Relaxed structures from a DFT study of interstitial O near the interface of amorphous HfO2 on amorphous InGaZnO4

They can include metastable forms and reference structures, such as a clean host or a free molecule. Learned potentials proposed many of the starting structures, and made any amorphous part.

A periodic cell (Ga40Hf80In40O321Zn40, charge -1, net moment 1 μB), relaxed in HSE06:
521
Lattice="11 11 0 -11 11 0 0 0 26.3517" pbc="T T T"
O -3.06 12.069 0.027
O -4.938 8.425 0.072
O 6.062 8.413 0.123
O 7.889 12.077 0.063
In -9.294 9.329 0.245
In 1.716 9.334 0.245
O 4.357 5.746 0.436
O 4.348 16.742 0.428
O -5.836 11.121 0.482
O 5.199 11.088 0.478
Ga 0.86 4.342 0.728
O -7.577 8.293 0.661
O 3.434 8.299 0.667
Ga 0.844 15.33 0.702
In -1.456 2.157 0.915
O -0.611 5.627 0.883
In -1.374 13.072 0.925
O -0.629 16.596 0.867
Zn 5.238 13.029 1.008
Zn -5.809 13.054 1.025
O 0.182 7.996 1.118
O 0.181 18.967 1.128
O -3.329 9.786 1.479
O 7.66 9.808 1.525
Zn 6.953 7.447 1.59
Zn -4.021 7.522 1.579
O -3.817 5.444 1.68
O -3.821 16.391 1.689
In -6.184 9.583 1.795
In 4.856 9.573 1.824
O -10.285 10.301 1.849
In -1.296 9.558 1.891
O 0.756 10.301 1.864
In -9.143 12.048 1.924
In 1.899 12.036 1.927
In -1.314 20.516 1.865
O 0.744 2.854 2.001
O 1.834 5.38 1.984
Zn -3.739 11.607 1.998
O 0.742 13.821 1.966
O 1.83 16.368 1.956
Zn 7.271 11.608 2.095
Ga -2.005 5.541 2.226
In 3.625 6.617 2.199
O -7.383 13.16 2.226
O 3.65 13.154 2.203
Ga -2.005 16.491 2.218
In 3.624 17.617 2.202
O -2.223 7.47 2.322
O -2.24 18.437 2.313
O -4.395 13.418 2.367
O 6.611 13.434 2.372
Ga 0.64 6.785 2.457
Ga 0.635 17.753 2.46
O -1.773 3.701 2.636
O -1.723 11.82 2.636
O -1.763 14.644 2.641
O 9.232 11.929 2.695
O -5.653 7.771 2.753
O 5.345 7.752 2.786
O -7.826 10.443 2.818
O 3.22 10.457 2.814
Zn 2.939 3.791 2.933
Zn 2.949 14.794 2.859
Zn 6.203 15.231 2.912
Zn -4.817 15.214 2.965
O 1.982 7.837 3.104
O 1.958 18.83 3.102
O -5.159 10.849 3.338
O 5.855 10.857 3.421
O 4.498 15.897 3.431
O 4.48 4.921 3.482
O -0.539 5.952 3.634
Ga -9.409 9.62 3.558
Ga 1.66 9.627 3.582
O -0.554 16.912 3.621
Zn -6.781 11.915 3.709
Zn 4.234 11.94 3.73
In 0.084 3.871 3.801
Zn -2.87 13.434 3.822
In 0.097 14.829 3.79
O -0.703 9.296 3.941
Zn 8.149 13.482 3.858
O -0.73 20.303 3.924
O -9.82 11.623 4.088
O 1.227 11.609 4.113
O -3.346 6.013 4.536
In -1.881 7.607 4.547
O 1.991 15.024 4.541
O -3.369 17.009 4.544
In -1.917 18.604 4.517
O 1.968 4.046 4.604
In -0.79 11.355 4.627
In 10.158 11.383 4.607
In -5.214 7.216 4.721
In 5.766 7.208 4.763
Ga -4.158 10.403 4.785
Ga 6.812 10.396 4.897
O 3.665 17.84 4.888
O 3.661 6.884 4.986
O -3.719 8.677 4.953
O 7.262 8.663 4.994
O -4.252 14.316 4.989
O 6.767 14.301 5.036
O -0.814 2.688 5.219
O -2.835 11.719 5.157
O -0.76 13.605 5.197
O 8.155 11.683 5.273
O -8.992 9.435 5.404
O 2.133 9.483 5.409
O -7.297 12.707 5.381
O 3.741 12.703 5.419
In 3.633 15.84 5.503
In 3.591 4.893 5.574
Ga -3.752 4.843 5.9
Ga -3.768 15.83 5.901
Zn -5.603 13.196 6.028
In -9.03 11.648 6.074
In 2.028 11.593 6.123
Zn 5.428 13.167 6.098
Ga 2.961 19.016 6.061
Ga 3.002 8.079 6.174
O -5.066 11.142 6.214
O -5.389 5.641 6.262
O 5.613 5.63 6.316
O 5.95 11.094 6.378
O -1.111 7.503 6.496
O -0.022 10.701 6.541
O -1.1 18.501 6.453
O -0.059 21.763 6.498
O -6.287 8.511 6.619
O 4.757 8.498 6.764
Zn 0.366 19.8 6.758
Zn 0.33 8.775 6.911
Ga -0.345 14.024 6.948
Ga -0.387 3.111 6.97
Ga -3.274 12.038 7.01
Ga 7.737 12.005 7.124
Ga -6.177 10.199 7.341
O 1.805 18.407 7.33
O -2.69 4.921 7.403
O 1.812 7.495 7.427
O 0.059 15.755 7.383
O -2.691 15.895 7.393
O 0.033 4.812 7.516
Ga 4.85 10.159 7.548
O 3.28 15.475 7.505
O 0.979 1.955 7.586
O 3.253 4.554 7.585
O 1.003 12.9 7.614
O -4.534 13.286 7.641
Ga -1.251 17.078 7.565
Ga -1.291 6.149 7.696
Zn -5.539 6.997 7.665
Zn 5.548 6.979 7.744
O -7.915 10.716 7.657
O -1.815 13.175 7.743
O 6.485 13.281 7.718
O -1.805 2.201 7.802
O 3.089 10.665 7.761
O -2.58 10.605 7.893
Zn 1.737 16.583 8.036
Zn 1.712 5.666 8.147
O 8.463 10.613 8.084
In 10.397 11.407 8.446
In -0.677 11.355 8.466
O -3.905 7.317 8.618
O 7.193 7.299 8.687
O 0.588 20.52 8.811
O -5.309 10.45 8.895
In -3.214 14.44 8.92
In -3.179 3.531 8.953
O 0.509 9.542 9
Zn 2.017 2.295 9.138
In -3.579 9.257 9.091
O 5.785 10.461 9.075
Ga -8.633 10.013 9.234
Zn 2.028 13.168 9.192
Ga 4.163 15.511 9.201
O 4.392 17.452 9.16
Ga 4.19 4.539 9.271
O 4.534 6.427 9.283
In 7.574 9.205 9.267
Ga 2.332 9.923 9.341
O -0.758 17.637 9.307
O -0.903 6.798 9.397
Zn -5.527 12.357 9.438
Zn 5.526 12.449 9.472
O -7.069 13.681 9.518
O 3.916 13.663 9.54
O 6.028 15.492 9.904
O 3.733 8.908 9.954
O -4.888 15.466 10.002
Ga -0.112 19.3 10.026
O 2.412 5.423 10.118
O -7.434 8.915 10.066
O 2.356 16.335 10.053
O -8.91 11.488 10.233
O -3.842 12.907 10.246
O 2.219 11.425 10.342
O 7.189 13.05 10.306
In -4.817 6.592 10.448
Ga -0.242 8.455 10.35
O 10.064 11.917 10.407
O -0.864 12.085 10.388
In 6.359 6.582 10.539
O -2.009 9.533 10.464
Ga 3.078 18.1 10.499
Ga 3.207 7.165 10.57
O -2.008 14.953 10.59
O -1.712 20.001 10.58
O -2.048 4.101 10.693
Ga -1.36 16.66 10.774
O 1.366 2.777 10.931
Ga -1.43 5.906 10.993
O -4.637 8.744 10.983
O 1.39 13.699 10.984
O 1.551 7.99 11.085
O 6.519 8.777 11.087
Ga 4.958 9.868 11.084
O 1.342 18.839 11.054
Ga -6.178 9.776 11.226
O -6.06 11.6 11.254
In -2.642 11.591 11.281
O 5.104 11.692 11.335
In 8.287 11.729 11.382
Zn 0.665 11.643 11.543
In -7.651 12.85 11.543
Ga 1.724 4.426 11.625
Zn -10.377 11.606 11.553
In 3.431 12.842 11.601
Ga 1.713 15.374 11.611
O -2.804 17.419 11.599
O -3.151 6.328 11.654
Zn -4.19 14.325 11.674
Zn 6.86 14.496 11.7
O -6.559 6.691 11.776
O -0.983 7.613 11.844
O 4.609 6.732 11.894
O 0.009 16.158 11.894
O 0.022 5.164 11.983
O 3.526 3.923 12.094
O 3.479 14.919 12.166
In -2.833 8.543 12.272
In -1.141 14.186 12.44
In -1.121 3.275 12.453
O 0.333 9.923 12.494
In -2.417 19.44 12.511
O 0.318 20.946 12.58
O 4.281 9.427 12.766
O -3.023 13.151 12.835
Ga 4.495 5.202 12.883
Ga 1.161 8.298 12.948
O -6.732 9.372 12.936
O -3.285 10.547 12.937
O 7.934 13.198 12.921
Ga 4.434 16.261 12.883
O 8.128 10.516 12.998
Ga 1.034 19.3 12.951
O -4.788 15.491 13.147
O -0.225 1.581 13.18
O -0.192 12.537 13.211
O 6.137 15.531 13.184
O -8.37 12.003 13.293
O -0.621 18.459 13.338
Zn 5.544 8.226 13.448
O 2.71 12.037 13.374
O 2.103 6.623 13.466
O 2.011 17.717 13.455
O 1.284 3.853 13.617
O 1.189 14.907 13.619
Zn -3.258 5.862 13.72
Zn -3.214 16.779 13.694
O -0.369 7.547 13.832
O 7.253 7.617 13.816
O -3.715 7.726 13.913
Zn -5.395 8.457 13.866
Zn -0.616 10.627 13.943
Zn 10.231 10.733 13.914
O -1.565 4.628 14.016
O -1.586 15.575 13.972
Zn 3.345 10.325 14.149
Hf 0.25 16.71 14.116
Hf 0.355 5.607 14.209
Zn -7.798 10.335 14.182
Hf 1.44 2.067 14.486
Hf -3.624 11.918 14.538
Hf 1.435 13.113 14.461
Hf 7.416 11.999 14.628
O 4.315 5.486 14.719
O 1.957 8.842 14.717
O 4.275 16.578 14.716
O 1.838 19.855 14.771
O -5.367 13.218 15.053
O 5.648 13.274 15.103
O -2.033 10.868 15.233
Hf 3.059 7.105 15.269
O 4.766 8.194 15.312
Hf 3.01 18.184 15.296
O 8.94 10.893 15.381
Hf -5.29 15.195 15.388
Hf 5.669 15.259 15.386
O -10.372 11.296 15.509
O 0.658 11.26 15.51
O -3.629 5.161 15.643
O -6.27 8.246 15.573
O -4.93 10.794 15.727
O 6.081 10.842 15.722
O -2.582 13.33 15.672
O 8.43 13.354 15.738
O -3.627 16.176 15.654
O 1.666 16.694 15.813
O 0.087 2.789 15.931
O 1.736 5.609 15.878
O -8.116 13.591 15.861
O 2.862 13.596 15.885
O -0.785 16.972 15.9
O -0.71 5.954 15.967
O 0.1 13.74 15.956
O 3.36 10.716 16.078
O -7.747 10.791 16.076
Hf -1.799 4.26 16.19
Hf -1.809 15.235 16.165
Hf -1.053 12.12 16.5
Hf -6.467 12.223 16.531
Hf 4.522 12.258 16.535
Hf -1.011 1.144 16.565
Hf -9.702 9.733 16.728
Hf 1.358 9.692 16.679
Hf 5.865 9.041 16.77
O -3.439 7.793 16.938
O 7.53 8.034 16.928
Hf -4.977 9.084 17.006
O 2.45 7.839 17.13
O -0.143 8.227 17.135
O -0.2 19.236 17.125
O 2.4 18.839 17.178
O -5.577 15.282 17.33
O 5.416 15.322 17.346
Hf 0.596 17.388 17.422
Hf 1.795 3.33 17.491
Hf 0.654 6.384 17.476
Hf 1.739 14.295 17.508
O -0.071 4.303 17.698
O -0.123 15.306 17.662
O -0.669 10.555 17.755
O 10.466 10.583 17.803
O 5.118 7.405 17.909
O -2.688 15.582 17.943
O -2.661 4.599 17.97
O -5.102 12.488 18.034
O 5.842 12.478 18.047
O -5.808 7.488 18.083
Hf -1.958 8.654 18.112
Hf -4.243 17.089 18.141
Hf -1.95 19.738 18.136
Hf -4.215 6.086 18.166
O -1.657 1.942 18.311
O -3.418 10.062 18.289
O -1.685 12.912 18.269
O -7.493 13.265 18.268
O 3.459 13.273 18.291
O -8.802 10.232 18.395
O 2.208 10.239 18.357
O 5.096 9.922 18.509
O -6.053 10.028 18.538
O 2.093 16.114 18.55
O 2.146 5.12 18.588
O 7.945 10.375 18.557
O 1.066 1.953 18.665
O 1.002 12.91 18.685
Hf -7.467 8.509 19.036
Hf 3.569 8.482 19.007
Hf -5.752 14.214 19.156
Hf 5.219 14.223 19.156
O -2.869 18.172 19.202
Hf -1.156 3.718 19.304
O -0.386 6.13 19.339
O -2.833 7.142 19.26
Hf -1.204 14.708 19.274
O -0.404 17.162 19.307
Hf -1.149 11.376 19.619
O -5.152 5.271 19.733
O 1.692 7.734 19.678
Hf -4.697 11.243 19.688
Hf 6.318 11.248 19.745
Hf 9.687 11.369 19.652
Hf -8.413 11.825 19.68
Hf 2.58 11.812 19.702
O -5.142 16.281 19.694
O 1.68 18.767 19.73
O -0.98 9.064 19.9
O -1.009 20.004 19.967
O -4.135 13.519 20.193
O 6.832 13.495 20.176
Hf 1.393 5.731 20.387
O -6.411 12.277 20.376
O 4.564 12.257 20.387
Hf 1.366 16.76 20.355
O -2.352 15.747 20.516
O -2.34 4.716 20.556
O -8.005 9.925 20.646
O 3.028 9.895 20.599
O 0.612 11.146 20.636
O -10.463 11.168 20.636
O 0.426 4.01 20.74
O -6.741 7.61 20.705
O 4.278 7.577 20.654
O -2.837 11.037 20.681
O -1.24 13.131 20.725
O 0.391 15.035 20.709
O -1.264 2.148 20.756
O -6.812 14.827 20.794
O 4.178 14.819 20.803
Hf -1.729 6.606 20.945
O 8.106 11.159 20.917
Hf -1.743 17.654 20.902
Hf 0.83 9.085 21.015
Hf 0.811 20.123 21.047
O -4.984 9.942 21.444
O 5.996 9.911 21.44
O -8.701 12.985 21.381
O 2.281 13.01 21.378
Hf 4.665 5.716 21.594
Hf 4.671 16.719 21.59
Hf -3.506 3.549 21.748
O 0.172 7.031 21.744
O 0.148 18.02 21.749
Hf -3.477 14.588 21.756
Hf 0.405 2.196 21.869
O -3.051 7.811 21.857
Hf 0.398 13.266 21.878
O -3.057 18.82 21.876
O 2.548 5.925 21.998
O 2.536 16.908 21.97
O -4.489 5.225 22.298
Hf -6.8 9.228 22.265
Hf 4.204 9.216 22.255
Hf -3.071 9.765 22.311
Hf -6.859 13.328 22.323
Hf 4.124 13.327 22.325
O -4.502 16.235 22.288
Hf 7.913 9.773 22.393
O -0.895 9.558 22.528
O 2.097 8.68 22.591
O 2.087 19.673 22.616
O -0.927 20.561 22.583
O 4.033 11.217 22.846
O -2.076 16.595 22.838
O -2.051 5.63 22.872
O -6.934 11.234 22.851
O -4.818 13.441 22.898
O 6.15 13.423 22.894
O -5.895 7.4 23.111
O 5.087 7.391 23.092
O -2.306 2.897 23.241
O 4.149 4.279 23.216
O -2.231 13.866 23.188
O 4.149 15.285 23.216
O 0.613 11.83 23.444
Hf 1.534 17.942 23.427
O 0.62 0.801 23.467
O 0.386 3.365 23.527
Hf 1.538 6.969 23.456
O 0.429 14.409 23.53
Hf -3.756 6.743 23.571
Hf -3.76 17.737 23.569
O -2.474 11.131 23.934
O 8.509 11.119 24.018
O -3.719 8.793 24.061
O 7.236 8.78 24.111
Hf -1.305 4.402 24.336
Hf -0.592 10.41 24.334
O -7.75 13.111 24.3
O 3.256 13.11 24.299
Hf -1.313 15.418 24.318
Hf 10.394 10.418 24.383
O -7.03 9.28 24.507
O 3.974 9.268 24.504
Hf -3.624 12.966 24.53
O 0.09 6.021 24.583
O -4.868 11.326 24.597
O 6.119 11.324 24.586
Hf 7.315 12.997 24.58
O 0.092 17.019 24.583
O 2.954 6.351 24.701
O 2.955 17.338 24.682
O -5.112 5.854 24.897
O 0.633 8.631 24.879
Hf 4.126 11.236 24.872
Hf -6.87 11.251 24.881
O -5.111 16.864 24.902
O 0.611 19.638 24.9
Hf 1.196 2.061 25.011
Hf 1.206 13.056 24.999
Hf 3.975 4.368 25.179
Hf 3.986 15.364 25.176
O -2.5 17.389 25.227
O -2.515 6.389 25.258
Hf -6.431 7.427 25.318
Hf 4.581 7.432 25.33
O -2.827 14.649 25.477
O -2.775 3.624 25.579
Hf -3.701 10.015 25.75
Hf -0.841 7.284 25.848
O -1.687 9.255 25.837
Hf 7.274 10.036 25.794
O -5.49 14.114 25.787
O 5.549 14.091 25.751
Hf -0.842 18.277 25.848
O -0.213 0.813 25.927
O -0.276 3.343 25.942
O -0.179 11.769 25.901
O -0.3 14.311 25.925
O -1.703 20.25 25.894
O 2.236 3.698 26.004
O 2.233 14.698 25.993
O -8.63 11.381 26.126
O 2.39 11.383 26.123
Zn -4.162 4.821 26.243
Zn -4.213 15.767 26.254
